Simulation summary

BEEF-vdW run on O3-NaTiS2 in R-3m, (11-20) surface, 6.9 Å film finished: work function Φ = 4.02 eV